{"formula": "CdGa₂GeN₄", "sg": "I4̄", "case": "neutral germanium on the cadmium site, 32-site supercell", "xc": "PBEsol", "mean radial displacement of the defect's first coordination shell (positive outward) [Å]": -0.056, "largest displacement of a host atom [Å]": 0.056}